DFT results

At the GGA-PBEsol level, the band of the Si-Si stretch of Si bonded to two Cl and two Si (mixed with the motion of the slab's own bonds; the lower in wavenumber of 2 such; one mode per cell) at the reacting site after the step SiCl2(g) → SiCl2* (at the two atoms of one dimer (bare Si and bare Si)) on bare Si(001) slab with the (2×1) reconstruction (supercell cross-section 2.4 nm²) (remark: not checked against measurements; the product may have lower forms; less sure, as it couples to atoms that were held) shows an infrared band strength per cell for out-of-plane polarisation of 0.8 km/mol.
According to rev-vdW-DF2, the band of the bend of OH bonded to Hf and Si (one mode per cell) at the reacting site before the step O-HfCl3* + NH3 → O-HfCl2(NH2)* + HCl (earlier: HfCl4 binds at O-H and loses Cl as HCl) on hydroxylated (101) face of α-cristobalite SiO2 with 4.9 OH nm⁻² present as single silanols (supercell cross-section 1.6 nm²) (remark: not checked against measurements) has an infrared band strength per cell for out-of-plane polarisation of 85 km/mol.